## ordered ZnSe0.75S0.25 (space group R3m), Va_Se defect, site 3a: 0 0 0.81
r²SCAN with HSE06 band edges results
remark: further charges may be stable
(0/+2) thermodynamic transition level above the valence band edge: 1.25 eV
(0/+2) thermodynamic transition level below the conduction band edge: 1.22 eV
(−2/0) thermodynamic transition level above the valence band edge: 2.23 eV
(−2/0) thermodynamic transition level below the conduction band edge: 0.25 eV

## V2Ca2O7 (space group C2/m), O_i defect
r²SCAN with HSE06 band edges results
(+1/+2) thermodynamic transition level above the valence band edge: 1.59 eV
(+1/+2) thermodynamic transition level below the conduction band edge: 3.19 eV
(0/+1) thermodynamic transition level above the valence band edge: 1.64 eV
(0/+1) thermodynamic transition level below the conduction band edge: 3.14 eV
(−2/−1) thermodynamic transition level above the valence band edge: 2.98 eV
(−2/−1) thermodynamic transition level below the conduction band edge: 1.80 eV

## Na2RbBO3 (space group Pmmn), Si_B defect
HSE06 results
(0/+1) thermodynamic transition level above the valence band edge: 2.52 eV
(0/+1) thermodynamic transition level below the conduction band edge: 2.33 eV
(−1/0) thermodynamic transition level above the valence band edge: 3.95 eV
(−1/0) thermodynamic transition level below the conduction band edge: 0.90 eV

## AlYSr2Te5 (space group Cmc21), Y_Sr defect, site 4a: 0 0.12 0.36
HSE06 results
remark: further charges may be stable
(0/+1) thermodynamic transition level above the valence band edge: 1.73 eV
(0/+1) thermodynamic transition level below the conduction band edge: 0.03 eV